Calculated properties

Crystal	System	Functional	Remark	Zn 2p3/2 BE (vs. E_vac of the adsorbate-free surface, one-point calibration to experiment) [eV]
bare amorphous InGaZnO4	surface Zn atom (bonded to 3 O, and to F of the adsorbate; 1.7 Å below the adsorbate-free surface's top heavy atom) beside reacted CF2 (split into CF (on Ga and O) and F (on Ga and Zn)), coverage 0.86 per nm²	r2SCAN ΔSCF on r2SCAN+rVV10 geometries	its lab check passed, but had no case like this; one small patch, and a learned potential made the glass; its calibration, in a metal, may not carry over; other products may be lower	1027.61